With r²SCAN, we obtain for O_i–O_i in β-gallium(III) oxide (lowest-energy configuration for each charge state) (remark: not checked against measurements) a lowest eigenvalue of the elastic dipole tensor in charge state 0 (positive for lattice expansion) of 6.9 eV, a middle principal value of the elastic dipole tensor Pij at q = 0 (positive = expands the crystal) of 13.2 eV and a largest principal value of the elastic dipole tensor in charge state 0 (positive for lattice expansion) of 43.5 eV.
With PBE0-D3(BJ)//ωB97X-D3(BJ), we obtain for the gas-phase dissociative electron attachment e⁻ + SeH(NCO) → SeH⁻ + NCO (remark: not checked against measurements) a thermochemical onset at 0 K of 0.43 eV.
Calculations on the recoil ejection of F from the surface of Si0.5Ge0.5(100)-(2×1), with one H on each dimer atom, then modified (H replaced by F: 1.6 per nm²) (PKA: outermost F with 1 F–Si bond to the surface, direction: outward normal, cell: 1.22 nm², temperature: 0 K) with r²SCAN (remark: Bader's method divides the host's own bonds unreliably) yield an average Bader charge on the bonded Si neighbours prior to recoil of 1.10 e.
Calculations on the reaction [C2F3O2]* + HfCp(NMe2)3 → NMe2* + [C2F3O2]Hf(C5H5)(NMe2)2* (HfCp(NMe2)3 = (cyclopentadienyl)tris(dimethylamido)hafnium) at a full inhibitor layer of CF3COOH (bound by CF3COOH → C2O2F3* + ½ H2; 6.3 per nm²) on bare Ru(0001) (1.57 nm² cell, gas at 10 Pa) with transition-state theory on rev-vdW-DF2//r2SCAN+rVV10 (remark: not checked against measurements; a surface atom is drawn up, over an unknown barrier; from a constrained structure, not a true saddle; its electronic state is in doubt; the adsorbed precursor is ionized, so this holds only at about one per cell; with estimated vibrations) yield a log10(k/s⁻¹) from the adsorbed state at 250 °C of -74.3.
Calculations on dissociative electron attachment to gas-phase W(CO)4(PF3) producing W(CO)4⁻ and PF3 with ωB97M-V//ωB97X-D3(BJ) (remark: not checked against measurements) yield a thermochemical onset at 0 K of -0.08 eV.
Calculations on SiMe2(NMe2)2 adsorbed on a free monolayer of MoS2 (not dissociated, surface concentration 0.72E14 cm-2) with HSE06-D3//r2SCAN+rVV10 (remark: not checked against measurements) yield an adsorption energy (negative if bound) of -0.75 eV.
Calculations on the gas-phase reaction BiH2(hmds) → BiH + SiMe3(NHSiMe3) (hmds: bis(trimethylsilyl)amido) with transition-state theory on ωB97M(2)//PBE0-D3(BJ) (remark: not checked against measurements; the products need a change of spin) yield a log10(k∞/s⁻¹) at 200 °C of -2.4, a log10(k∞/s⁻¹) at 300 °C of 0.4 and a log10(k∞/s⁻¹) at 400 °C of 2.3.
With r2SCAN ΔSCF, we obtain for V_O–La_Al in sapphire (aluminum oxide) (charge 0, atom: O with 3 Al at 1.83 to 1.92 Å and 1 La at 2.58 Å, 2.6 Å from the defect) (remark: such values missed their lab check) an O 1s binding energy shift with respect to the pristine bulk of -0.68 eV, an initial-state contribution to the O 1s core-level shift relative to the perfect crystal of -0.54 eV and a core-hole screening component of the oxygen 1s XPS chemical shift vs. the defect-free crystal of -0.14 eV.
Calculations on the H3O⁺-assisted cleavage of the Si–N bond of Si(NHSiH3)2(NH2)-NHSiH3 (a Si3N4 model cluster) by HF in water (associative mechanism, 3 additional explicit waters, preformed etchant complex at 1 mol/L) with LC-ωPBE-D3(BJ)/SMD//B3LYP-D4 (remark: this method missed its lab check; in ωB97M-V/SMD it lies below a neighboring minimum, so is no barrier from that side) yield a Gibbs free energy of the second transition state (H transfer) relative to the separated reactants at 25 °C of -57.3 kJ mol⁻¹.
With PBE0-D3(BJ) on r2SCAN+rVV10 geometries, we obtain for the reaction Ga-O + H2 → Ga-H + H-O of one molecule with one Ga-O bond in InGaZnO4 (amorphous) (at one 1.86 Å bond picked as typical, with the attacked Ga bonded to 4 O, and the leaving O to 2 Ga, 1 Zn and 1 In at angles of 83°, 98° and 116° to the bond) (remark: a learned potential made the glass; reducing the cations instead may be far more favourable; the attacked bond doesn't fully break) a calculated zone-center band gap of the transition-state supercell of 3.29 eV and a calculated zone-centre energy gap of the cell at the product geometry of 3.54 eV.
Calculations on the gas-phase dissociation SiH3(hmds) → SiH3 + hmds (hmds: bis(trimethylsilyl)amido) with ωB97M-V//ωB97X-D3(BJ) (remark: not checked against measurements) yield a BDE(0 K) of 4.63 eV.
Calculations on a freestanding 0.93-nm-diameter nanowire oriented along the [111] direction of scandium trialuminide (Al3Sc) in Pm-3m (Al21Sc7 per period, 28 atoms in total) with r²SCAN yield a fractional coordination loss 1 − ⟨Z⟩/Z_bulk of the ideal cut (neighbors within 3.47 Å) of 31 % and a fraction of atoms with CN < CN_bulk in the ideal bulk-truncated structure of 86 %.